tetragonal BeS2Zn (I-42d, no. 122) by PBE -> volume 17.1 Å^3/atom
CuFePCl (Pmm2) by PBE -> total magnetic moment per atom 0.00 μB per atom
Al2BN3 (P63mc) by PBEsol -> effective mass of electrons 0.50 m_0
rhombohedral B2GaInN4 (R3m, no. 160) by PET-OMAD-S (machine-learned potential) -> VRH shear modulus G 68.04 GPa, Hill Young's modulus EH 184.6 GPa, C11 258.2 GPa, C12 208.0 GPa, C13 112.0 GPa, C33 590.9 GPa